[DFT (r2SCAN)] Cu-Al compound CuAl (C2/m), Cl at an interstitial site, one Cu displaced off-site, unit-cell angle β = 125°: distance of the Cl defect from the nearest ideal Cu lattice position = 1.28 angstrom